{"compound": "Ta3C2", "space_group": "R-3m", "method": "SCAN+rVV10", "calculated band gap Eg [eV]": 0.00}
{"compound": "BaCrS2", "space_group": "P4/nmm", "method": "HISS", "remark": "doubtful", "calculated band gap Eg [eV]": 1.46}
{"compound": "W₂Ta", "space_group": "C2/m, no. 12", "method": "optPBE-vdW", "calculated band gap Eg [eV]": 0.00}
{"compound": "SrAgTeF", "space_group": "P4/nmm", "system": "(100) surface, 10.7 Å film", "method": "HISS", "calculated band gap Eg [eV]": 1.61}
{"compound": "Sc₂PAs(112̄0)", "space_group": "R3̄m, no. 166", "system": "7.5 Å slab", "method": "DFT (PBEsol)", "calculated band gap Eg [eV]": 0.00}
{"compound": "In₄IrCa", "space_group": "Pmma, no. 51", "method": "HSEsol", "calculated band gap Eg [eV]": 0.00}
{"compound": "TaBa₂As₃(100)", "space_group": "Cmcm, no. 63", "system": "19.2 Å slab", "method": "SG4", "calculated band gap Eg [eV]": 0.00}
{"compound": "InGaTe2", "space_group": "P3m1", "method": "HSE06+D3", "calculated band gap Eg [eV]": 0.97}